Computed values

PBEsol predicts that cubic perovskite NiCaH3 has an electrical resistivity of a square nanowire 8 nm wide at 300 K of 5.6 uOhm cm.
PBEsol gives Ti3ScN4 [Pm-3m] an electrical resistivity of a square nanowire 8 nm wide at 300 K of 21.3 uOhm cm.
PBEsol predicts that Ti2ScB6 [P6/mmm] has an electrical resistivity of a square nanowire 8 nm wide at 300 K of 19.5 uOhm cm.
PBEsol predicts that AlHoB4 [Cmmm] has an electrical resistivity of a square nanowire 8 nm wide at 300 K of 17.5 uOhm cm.
PBEsol predicts that Ti2InC [P63/mmc] has an electrical resistivity of a square nanowire 8 nm wide at 300 K of 18.2 uOhm cm.
PBEsol gives Li2Y2MgHfZr3N8 [P3m1] an electrical resistivity of a square nanowire 8 nm wide at 300 K of 33.2 uOhm cm.